1. ordered Sn0.25Si0.25Ge0.5 (P-4m2, No. 115), at a pressure of 1 GPa: r2SCAN lattice constant a 4.091 Å, lattice constant c 5.829 Å, density 4.971 g/cm³, mean distance to the nearest neighbour 2.473 Å, shortest distance from Ge to its first shell of neighbours 2.432 Å, longest distance from Ge to its first shell of neighbours 2.596 Å
2. Ag3Pt5 (Amm2): PBEsol lattice constant a 4.644 Å, lattice constant b 5.513 Å, lattice constant c 9.727 Å, density 17.32 g/cm³, mean distance to the nearest neighbour 2.727 Å, mean distance from Ag to its 12 nearest neighbours 2.809 Å
3. PdAl2 (Fm-3m, No. 225): r2SCAN lattice constant a 5.903 Å, density 5.180 g/cm³, mean distance to the nearest neighbour 2.556 Å
4. Ta2NbN3 (P63/mmc): r2SCAN lattice constant a 2.911 Å, lattice constant c 17.62 Å, density 12.76 g/cm³, mean distance to the nearest neighbour 2.220 Å
5. BaCaZn2Sn2 (P-3m1): r2SCAN lattice constant a 4.635 Å, lattice constant c 9.011 Å, density 5.403 g/cm³, mean distance to the nearest neighbour 2.936 Å
6. BeHgS2 (P-4m2, No. 115): r2SCAN lattice constant a 3.711 Å, lattice constant c 5.680 Å, density 5.810 g/cm³, mean distance to the nearest neighbour 2.254 Å, shortest distance from Hg to another atom 2.544 Å
7. B2Al4P5As (P3m1, No. 156), (0001) in-plane biaxial strain of -0.75%: HSE06 lattice constant a 3.642 Å, lattice constant c 18.47 Å, density 2.813 g/cm³, mean distance to the nearest neighbour 2.190 Å, shortest distance from P to its first shell of neighbours 1.971 Å, longest distance from P to its first shell of neighbours 2.372 Å
8. Zr3S2SeTe3 (Cm, No. 8), at a pressure of 6 GPa: r2SCAN+D3(BJ) lattice constant a 12.57 Å, lattice constant b 3.663 Å, lattice constant c 10.79 Å, density 6.144 g/cm³, mean distance to the nearest neighbour 2.652 Å, mean distance from the Zr site to its 6 nearest neighbours 2.726 Å
9. Au2HPS4 (P1), +2% biaxial strain in the (001) plane: r2SCAN lattice constant a 6.281 Å, lattice constant b 6.292 Å, lattice constant c 6.300 Å, density 4.649 g/cm³, mean distance to the nearest neighbour 1.944 Å, shortest distance from H to its first shell of neighbours 1.352 Å
10. SrAg2Zn2 (I4/mmm, No. 139): r2SCAN lattice constant a 4.596 Å, lattice constant c 10.23 Å, density 6.673 g/cm³, mean distance to the nearest neighbour 2.751 Å
11. ScSH (P-6m2): r2SCAN lattice constant a 3.500 Å, lattice constant c 3.523 Å, density 3.467 g/cm³, mean distance to the nearest neighbour 2.241 Å
12. galena (PbS), (111) in-plane biaxial strain of +1%: PBEsol lattice constant a 5.921 Å, density 7.658 g/cm³, mean distance to the nearest neighbour 2.961 Å, shortest distance from S to its first shell of neighbours 2.961 Å, longest distance from S to its first shell of neighbours 2.961 Å, strain normal to the (111) plane -1.083 %; vs experiment: unstrained PbS (cubic, Fm-3m): density = 7.5 g/cm³; unstrained PbS (halite, Fm-3m): a = 5.936 Å (298 K)